Computed values

formula; functional; remark; log10 k_des (s⁻¹) at 200 °C; log10 k_des (s⁻¹) at 300 °C; log10 k_des (s⁻¹) at 400 °C
MoO2I/Mo(321); detailed balance with unit sticking on r²SCAN+rVV10//rev-vdW-DF2; "the same calculation in rev-vdW-DF2 missed its lab check on binding energies; some starts fell apart, so it may be short-lived"; -59.3; -45.7; -36.1